First-principles data

Within PET-MAD-S 1.6 (machine-learned potential), TiMo2RuN2 (Imm2) is found to have a volume of 11.7 A^3/atom.
TiGeSi(010) (Fdd2) (8.6 Å thin film) was studied in DFT-LDA, where its electron work function equals 4.09 eV.
Within DFT (PBEsol), Mg2OsH6(111) (Fm-3m) (15.3 Å thin film) is found to have an IP of 5.20 eV.
Pt2Ni3Cu(001) (P2/m) (6.2 Å thin film) was studied in DFT (PBEsol), where its electron work function equals 5.40 eV.
Within MACE-MPA-0 (machine-learned potential), the (101) surface of SrFe2As2 (I4/mmm) (7.5 Å film) is found to have a surface energy per unit area of 0.99 J/m^2.
A neutral vacancy on the sulfur sublattice in TaSSe (P6_3mc) (supercell of 24 atoms) was studied in DFT-LDA, where its N(E) within ~0.4 eV of EF equals 0.509 states/eV per atom.
Ni substituting for Co in TaCo2 (Fd-3m) (1 in 16) was studied in DFT (PBEsol), where its substitution energy E_sub equals 0.00 eV.
Antimony at the sulfur position (next to 2 Cd and 2 Hg) in Cd2HgS3 (Cm) (substitution level 1/15) was studied in DFT (PBEsol) (remark: doubtful), where its total magnetization of the cell equals 0.001 Bohr magnetons and its largest single-site spin moment (m_max) equals 0.000 Bohr magnetons.
Hf3CN2 (Immm) was studied in DFT-LDA (remark: doubtful: it includes the strain energy of another functional's geometry), where its ΔH_mix relative to HfN (Fm-3m) and HfC (Fm-3m) equals -52.53 meV per atom.
Within rev-vdW-DF2, TaMoTe4 (P-6m2) (remark: doubtful: the average over energy may be far from the value at the Fermi level itself, and can even change the other way) is found to have a N(E) within ~0.4 eV of EF of 0.445 states/eV per atom.
The (100) surface of TiTaSi2 (Immm) (5.3 Å film) was studied in DFT (PBEsol), where its surface energy per unit area equals 2.23 J/m^2.
A 2D sheet of CdI2-type VTe2 (3-layer stack) was studied in PBE+D3(BJ), where its cleavage energy equals 0.66 J/m^2.
CdTeMoO6 (P-42_1m) was studied in HSE06@PBE, where its theoretical energy gap equals 4.65 eV. Measurements on it find a band gap of 3.59 eV (tetragonal).
MgTaNbO6(001) (P-42_1m) (9.2 Å thin film) was studied in HSE06 hybrid DFT, where its IP equals 8.77 eV.
Within PBE+D3(BJ), Ge substituting for As in Zr2AlAsTe2 (P-4m2) (25% Ge) is found to have a length of lattice vector a of 3.825 Å, a length of lattice vector c of 8.652 Å, an average distance from the dopant site to its 8 nearest neighbors of 2.782 Å and a change in cell volume per atom of -0.048 %.
rocksalt MgSe(001) (Fm-3m) (8.2 Å thin film) was studied in HSE06@PBE, where its IP equals 5.92 eV.
Within DFT (PBEsol), Ga2NAs(11-20) (P3m1) (5.4 Å thin film) is found to have a conduction band minimum below the vacuum level of 4.39 eV.
P substituting for C (next to 3 Si) in Sn4Si4C5Ge3 (Pm) (10% P) was studied in DFT (PBEsol) (remark: doubtful: the cells may differ in a second way, such as a distortion that only some of them made, so their differences needn't come from the stated change), where its N(E) within ~0.4 eV of EF equals 0.170 states/eV per atom.
Within DFT-LDA, a 2D sheet of SnPtS4 (P2/m) (1-layer slab) is found to have a conduction band minimum below the vacuum level of 5.14 eV.
A 2D sheet of ordered CrI2.5Br0.5 was studied in vdW-DF2 (remark: doubtful: it includes the strain energy of another functional's geometry), where its formation energy from the elements equals -0.80 eV atom⁻¹.
ordered Si0.75Ge0.25O2 (C2) was studied in DFT (PBE), where its theoretical energy gap equals 4.67 eV.
ordered Sc0.6Ga0.4N(100) (C2/m) (13.9 Å thin film) was studied in SevenNet-0 (machine-learned potential), where its surface energy per unit area equals 1.29 J/m^2.
Within SevenNet-0 (machine-learned potential), Cu4Al(10-11) (R-3m) (4.5 Å thin film) is found to have a surface energy per unit area of 1.35 J/m^2.
Within DFT (PBE), PtGe2(001) (Pnnm) (5.8 Å thin film) is found to have an electron work function of 4.60 eV.